First-principles data

With GGA-PBEsol, we obtain for Ba2InSbSe5 in Cmc2_1, No. 36 (+0.75% strain applied along the [001] axis) an elastic strain energy of 0.162 meV/atom and a tension-positive uniaxial stress of 0.263 GPa. Calculations on thiospinel CuTi2S4 in Fd-3m (+2% biaxial strain in the (001) plane) with GGA-PBE yield an elastic strain energy of 5.449 meV/atom and a direction-averaged in-plane stress σ_ip (positive for tension) of 2.435 GPa. Calculations on ordered Si0.5Ge0.5 in P-6m2, No. 187 ((10-10) biaxial strain, ε = -1.5%) with Tersoff (force field) yield an elastic strain energy of 5.735 meV/atom and a direction-averaged in-plane stress σ_ip (positive for tension) of -2.934 GPa. With CHGNet 0.3.0 (machine-learned potential), we obtain for Be2MgZn2O5 in Cm, No. 8 (under biaxial strain of +3% in the (001) plane, other dimensions fixed) an elastic strain energy of 16.26 meV/atom and a direction-averaged in-plane stress σ_ip (positive for tension) of 8.185 GPa. Calculations on ordered Ta0.5Nb0.5As0.5P0.5 in Imm2, No. 44 (+6.75% shear, axes [001] and [010]) with GGA-PBEsol yield an elastic strain energy of 26.88 meV/atom and a τ_shear of 7.943 GPa. Calculations on TaW3Si8 in C2/m, No. 12 (+1% strain applied along the [100] axis) with PET-MAD-S 1.6 (machine-learned potential) yield an elastic strain energy of 1.715 meV/atom and a tension-positive uniaxial stress of 4.059 GPa. With PBE+D3(BJ), we obtain for S in Pbam, No. 55 (-1% strain applied along the [001] axis) (remark: doubtful) an elastic strain energy of 1.924 meV/atom. Calculations on CsAuAgCl3 in Ama2, No. 40 ((001) biaxial strain, ε = +3.6%) with MACE-MPA-0 (machine-learned potential) yield an elastic strain energy of 4.148 meV/atom and a direction-averaged in-plane stress σ_ip (positive for tension) of 0.480 GPa. With GFN1-xTB (tight binding), we obtain for ordered In0.75Ga0.25N in Pm, No. 6 ((001) biaxial strain, ε = +1%) an elastic strain energy of 1.411 meV/atom and a direction-averaged in-plane stress σ_ip (positive for tension) of 1.382 GPa. Calculations on InGa3Al2N6 in Pm, No. 6 (+2% strain applied along the [010] axis) with r²SCAN yield an elastic strain energy of 3.772 meV/atom and a tension-positive uniaxial stress of 5.251 GPa. With PET-OMAD-S (machine-learned potential), we obtain for BeCd3S2Se2 in P3m1, No. 156 ((11-20) biaxial strain, ε = -0.5%) an elastic strain energy of 0.333 meV/atom and a direction-averaged in-plane stress σ_ip (positive for tension) of -0.443 GPa. Calculations on hcp Cu ((0001) biaxial strain, ε = +2%) with DFT-LDA (remark: doubtful) yield an elastic strain energy of 8.797 meV/atom. With rev-vdW-DF2, we obtain for h-BN (-0.8% strain applied along the [1-100] axis) an elastic strain energy of 1.574 meV/atom and a tension-positive uniaxial stress of -6.803 GPa. Calculations on cubic K2SiF6 in Fm-3m, No. 225 ((001) biaxial strain, ε = +2%) with DFT-LDA yield an elastic strain energy of 1.965 meV/atom and a direction-averaged in-plane stress σ_ip (positive for tension) of 1.186 GPa. With GGA-PBEsol, we obtain for Sc3InGa2N6 in Cm (+1.5% biaxial strain in the (001) plane, other dimensions held) an elastic strain energy of 6.661 meV/atom and a direction-averaged in-plane stress σ_ip (positive for tension) of 6.300 GPa. With PET-OMAD-S+D3(BJ) (machine-learned potential), we obtain for GaAlSb2 in R3m (-2% biaxial strain in the (0001) plane) an elastic strain energy of 8.345 meV/atom and a direction-averaged in-plane stress σ_ip (positive for tension) of -2.425 GPa. With GGA-PBE, we obtain for LaH3 in Fm-3m (+1% uniaxial strain along [110]) an elastic strain energy of 0.172 meV/atom and a tension-positive uniaxial stress of 0.572 GPa. Calculations on TiW2NbSi4 in Pmm2, No. 25 (under uniaxial strain of +2.4% in the [100] direction, other dimensions fixed) with PET-OMat-S (machine-learned potential) yield an elastic strain energy of 5.074 meV/atom and a tension-positive uniaxial stress of 4.258 GPa. With PET-OMAD-S (machine-learned potential), we obtain for MgO ((111) biaxial strain, ε = -1.2%) an elastic strain energy of 3.517 meV/atom and a direction-averaged in-plane stress σ_ip (positive for tension) of -5.059 GPa. Calculations on epsilon-Ti2N in P42/mnm (-2.4% biaxial strain in the (001) plane) with MACE-MPA-0 (machine-learned potential) yield an elastic strain energy of 18.49 meV/atom and a direction-averaged in-plane stress σ_ip (positive for tension) of -10.51 GPa. Calculations on Sn2Si3 in Cm (-1% biaxial strain in the (001) plane) with PET-OMat-S (machine-learned potential) yield an elastic strain energy of 1.632 meV/atom and a direction-averaged in-plane stress σ_ip (positive for tension) of -1.025 GPa. With MACE-MPA-0 (machine-learned potential), we obtain for SiCO4 in C222_1, No. 20 (-3.6% strain applied along the [001] axis) an elastic strain energy of 3.790 meV/atom and a tension-positive uniaxial stress of -3.212 GPa. Calculations on GaAl2N3 in P3m1, No. 156 (under biaxial strain of -3% in the (0001) plane, other dimensions fixed) with PET-MAD-S 1.6+D3(BJ) (machine-learned potential) yield an elastic strain energy of 32.07 meV/atom and a direction-averaged in-plane stress σ_ip (positive for tension) of -17.27 GPa. With PBE+D3(BJ), we obtain for HfSSe in P3m1, No. 156 (-1% strain applied along the [11-20] axis) an elastic strain energy of 1.086 meV/atom and a tension-positive uniaxial stress of -1.285 GPa.